First-principles data

PET-OMat-S+D3(BJ) (machine-learned potential) predicts that trigonal AlGeHSr in No. 156 has an elastic stiffness c44 of 46.99 GPa, a Poisson's ratio (Voigt–Reuss–Hill average) of 0.173, a longitudinal acoustic velocity (polycrystalline average) of 5.175 km s⁻¹, an isotropic aggregate VS of 3.255 km s⁻¹ and a Debye temperature (elastic) of 401.5 K.